Computed values

Calculations on monoclinic Au<sub>4</sub>Ag<sub>2</sub>Cd<sub>2</sub>Sn (C2/m) with LDA (remark: doubtful: it includes the strain energy of another functional's geometry) yield an Au<sub>4</sub>Ag<sub>2</sub>Cd<sub>3</sub>–Au<sub>4</sub>Ag<sub>2</sub>Sn<sub>3</sub> mixing energy (C2/m endmembers as reference) of 7.282 meV/atom.